Simulation summary

Crystal, Symmetry, Method, Result
Li2GeSe3, "Cmc2_1, #36", DFT (r2SCAN), cell volume per atom 24.2 Å^3/atom
W3TeS5, "Cm, #8", r2SCAN+rVV10, calculated E_g^dir 1.17 eV